At the PET-OMATPES, in a cluster expansion on structures that the potential relaxed and DFT didn't level, Ni3Pd3Ge2As in P-62m (pair: Ni Pd) (remark: or higher) shows a temperature for complete loss of chemical long-range order from an MLIP cluster expansion (CE) of 4000 K. According to PET-MAD, in a cluster expansion on structures that the potential relaxed and DFT didn't, TaRh<sub>2</sub>B<sub>2</sub> in P3<sub>1</sub>, No. 144 (remark: or higher) has a temperature for complete loss of chemical long-range order from an MLIP cluster expansion (CE) of 4000 K.